crystal; space group; theory; result
Li2YInBr6; No. 146; r²SCAN + spin-orbit coupling; "spin-splitting energy ΔE (VB) 18 meV; conduction band spin-splitting energy 72 meV"
LuIn(BO3)2; No. 148; r²SCAN + spin-orbit coupling; "spin-splitting energy ΔE (VB) 0.00 meV; spin-splitting parameter α of the valence band 0.00 eV Å; conduction band spin-splitting energy 0.00 meV; conduction band spin splitting parameter α_c 0.00 eV Å"
CaGa2Cl8; C2/m; r²SCAN + spin-orbit coupling; "spin-splitting energy ΔE (VB) 0.00 meV; spin-splitting parameter α of the valence band 0.00 eV Å; conduction band spin-splitting energy 0.00 meV; conduction band spin splitting parameter α_c 0.00 eV Å"
HgGaAlSe2S2; No. 5; r²SCAN + spin-orbit coupling; "spin-splitting energy ΔE (VB) 0.00 meV; spin-splitting parameter α of the valence band 0.25 eV Å; conduction band spin-splitting energy 0.00 meV; conduction band spin splitting parameter α_c 0.21 eV Å"